Calculated properties

According to r2SCAN+rVV10, Au(111) [Fm-3m] deposited on ZrIr3(111) [Pm-3m] has a work of separation of 3.32 J/m², a shortest distance across of 2.84 Å and a contact potential of 0.629 eV. According to r2SCAN+rVV10, PbS(111) [Fm-3m] deposited on PbF2(111) [Fm-3m] has a work of separation of 0.332 J/m², a shortest distance across of 3.05 Å and an interface dipole of 0.0156 eV. At the r2SCAN+rVV10 level, CdTe(110) [F-43m] deposited on CuInSe2(110) [I-42d] shows a work of separation of 0.333 J/m², a shortest distance across of 2.72 Å and an interface dipole of -0.371 eV. At the r2SCAN+rVV10 level, Mo2GaC(0001) [P63/mmc] deposited on ZrO2(001) [P42/nmc] (remark: this method failed a lab check: work of separation) shows a work of separation of 2.33 J/m². At the r2SCAN+rVV10 level, a Co(0001)/Ti-ended Ti2SC(0001) (211 MAX structure) stack shows a work of separation of 4.61 J/m², a work of adhesion (at most twice the metal's surface energy) of 4.61 J/m², a contact angle of 36.1 degrees and a spacing of 2.23 Å. According to r2SCAN+rVV10, Cr2AlC(0001) [P63/mmc] deposited on CdS(0001)A [P63mc] (remark: this method failed a lab check: work of separation) has a work of separation of 2.54 J/m². According to r2SCAN+rVV10, TiSi2(010) [Cmcm] deposited on Bi2Ir2O7(110) [Fd-3m], lattice match 2 has a work of separation of 4.27 J/m², a shortest distance across of 1.73 Å and a contact potential of -0.903 eV. According to r2SCAN+rVV10, R-3c Zr3O(0001) on R-3m Sb2Te3(0001) (remark: this method failed a lab check: work of separation) has a work of separation of 2.22 J/m². According to r2SCAN+rVV10, InSb(100) [F-43m] deposited on LaAsTe(101) [Pnma] has a work of separation of 0.620 J/m², a shortest distance across of 2.85 Å and an interface dipole of 0.632 eV. At the r2SCAN+rVV10 level, RuAl(110) [Pm-3m] deposited on As2Te3(001) [C2/m] (remark: this method failed a lab check: work of separation) shows a work of separation of 2.10 J/m². At the r2SCAN+rVV10 level, In(101) on TaN-ended Ta2N(−12−11) (ε-Fe2N structure) shows a work of separation of 2.32 J/m², a work of adhesion (at most twice the metal's surface energy) of 1.03 J/m², a contact angle of 0 degrees and a spacing of 2.29 Å. According to r2SCAN+rVV10, Zr(0001) [P63/mmc] deposited on NdB6(111) [Pm-3m] has a work of separation of 3.09 J/m², a shortest distance across of 2.33 Å and a contact potential of 0.282 eV.